r2SCAN run on La4PaNb10Al20 in I4/m finished: calculated bandgap energy = 0.0 eV
r2SCAN+rVV10 run on Zn3BeS4 in Pmn2_1 finished: magnetic moment per atom = 0.0 μ_B/atom
r2SCAN run on Zn2GaAlAs2S2 in Pm finished: D_calc = 4.32 g/cm3, decomposition energy (negative if stable) = 21 meV/atom, crystal binding energy relative to isolated atoms = 3.37 eV atom⁻¹
r2SCAN run on GeO2 in Pnma finished: D_calc = 5.71 g/cm3, decomposition energy (negative if stable) = 63 meV/atom [expt.: GeO2 (phase not stated): density 4.25 g/cm³]
r2SCAN+U, scaled to measurement run on defect chalcopyrite ZnGa2S4 finished: r²SCAN+U emission energy Eem of Mn²⁺ = 2.16 eV
HSE06 run on GdAg24InAl6F48 in P1 finished: calculated minimum vertical gap between the valence and conduction bands = 2.83 eV
r2SCAN+rVV10 run on PoO(TeO3) in C2/c finished: E_f = -1.1 eV atom⁻¹
r2SCAN run on Fe6GeSi in P-6m2 finished: largest site-resolved magnetic moment = 2.59 μ_B, volume magnetization μ0M = 1.82 T, magnitude of the spin polarisation P at the Fermi energy = 22 %, energy gain of the FM state over the most stable alternative spin configuration = 65 meV per magnetic atom